Compound  Symmetry  System  Functional  Mean surface energy γ [J/m2]  Half the trace of the mean surface stress tensor (tensile positive) [N/m]
YPt3P  P4mm  (111) surface, ending in P over YPt2 and, on the other side, ending in Pt over YPt2  r2SCAN  1.19  2.0
LaYS3  P21/m  (001) surface, ending in La over S and, on the other side, ending in S over Y  r2SCAN  0.65  0.7
Mn₄OF₆  P4₂/nmc, No. 137  (1 0 0)-oriented surface, outermost layer Mn₂OF₂, subsurface 2 F and, on the other side, outermost layer 2 F, subsurface 2 Mn  r²SCAN+U  0.71  0.6
NiV₄S₈  C2/m, No. 12  (3 1 2̄)-oriented surface, outermost layer half a layer of S, subsurface S, S and 2 V and, on the other side, outermost layer half a layer of S, subsurface S and V  r2SCAN  0.47  0.7
Ca₅Au₃  I4/mcm, No. 140  (1 1 0)-oriented surface, outermost layer Ca₄Au₂, subsurface Au and, on the other side, outermost layer Au, subsurface 2 Ca  r2SCAN  0.75  0.2
tetragonal Ru₂Sn₃  -  (0 0 1)-oriented surface, outermost layer Ru, subsurface 2 Sn and, on the other side, outermost layer RuSn₂, subsurface Ru  r2SCAN  1.68  1.0
TaMnGe  P6̄2m, No. 189  (112̄1)-oriented surface, outermost layer MnGe, subsurface Ta and, on the other side, outermost layer 2 Ge, subsurface 2 Ta  r2SCAN  1.87  2.1
tricobalt tetrasulfide  Fd3̄m, No. 227  (3 1 1)-oriented surface, outermost layer 2 S (out of 3 S), subsurface S and, on the other side, outermost layer S (out of 3 S), subsurface Co, 3 S and S  r2SCAN  1.12  0.7
SrMg₂PtAu  I4mm, No. 107  (0 0 1)-oriented surface, outermost layer Sr, subsurface Pt and, on the other side, outermost layer Au, subsurface 2 Mg  r2SCAN  0.92  0.4
pyrochlore Ca₂Ir₂O₇  -  (1 1 0)-oriented surface, outermost layer 2 O, subsurface CaIr and, on the other side, outermost layer CaIrO₃, subsurface 2 O  r2SCAN  1.54  0.6
ordered CuGaTe₀.₅S₁.₅  C2, No. 5  (2 0 1̄)-oriented surface, outermost layer Cu, subsurface S and, on the other side, outermost layer S, subsurface Ga  r2SCAN  0.44  -0.3
Sc₃Ni₄Ge₄  Immm, No. 71  (0 0 1)-oriented surface, outermost layer ScGe₂, subsurface Sc and, on the other side, outermost layer Sc, subsurface 2 Ni  r2SCAN  1.57  1.5
Mn₃Co₄Ge  I4/mmm, No. 139  (1 0 1)-oriented surface, outermost layer Ge, subsurface Co and, on the other side, outermost layer Co, subsurface Mn, Co, Mn, Co and Mn  r2SCAN  2.48  -0.4
YCu₇O₁₂  Im3̄, No. 204  (1 1 0)-oriented surface, outermost layer half a layer of O, subsurface 2 O and O and, on the other side, outermost layer half a layer of O, subsurface O  r2SCAN  1.25  2.3
TiCrAs  P6̄2m, No. 189  (0001)-oriented surface, outermost layer Cr₃As₂, subsurface Ti₃As and, on the other side, outermost layer Ti₃As, subsurface Cr₃As₂  r2SCAN  1.60  0.6
AgCd₂GaTe₄  I4̄2m, No. 121  (1 1 0)-oriented surface, outermost layer Te, subsurface 2 Cd and, on the other side, outermost layer AgGaTe₂, subsurface Te  r²SCAN+rVV10  0.39  0.5